Computed values

* CB₄Cl₆O in #160, +1.5% [112̄0]/[0001] shear strain: HSE06+D3 (remark: doubtful: two programs disagree under rVV10) conduction-band effective mass 2.54 m0
* NbMoCu₃Al₃ in #25, uniaxially strained by -1.2% along [001]: PBEsol volume 14 Å3/atom
* Ta2Nb2TiN5 in P-6m2: PET-OMat-S (machine-learned potential) (remark: without LO-TO splitting) highest phonon wavenumber at q = 0 (without LO–TO splitting) 644 1/cm
* SrPb₃Ti₄O₁₂ in #38: MACE-MPA-0+D3(BJ) (machine-learned potential) (remark: without LO-TO splitting) highest phonon wavenumber at q = 0 (without LO–TO splitting) 807 1/cm